According to HSE06 on r2SCAN geometries, an O atom (bonded to 1 In and 2 Zn; 3.49 Å from the defect) at an O vacancy (charge 0; the missing O was bonded to 1 In and 2 Zn; nearest metals In at 2.0 Å, Zn at 2.2 Å, Zn at 2.6 Å, Ga at 3.1 Å and Ga at 3.3 Å) in low-density a-InGaZnO4 model with ρ = 4.75 g·cm⁻³ (remark: such values missed their lab check; a learned potential made the glass; includes a lasting rearrangement of the glass) has a ¹⁷O QCC (C_Q) of 6.25 MHz.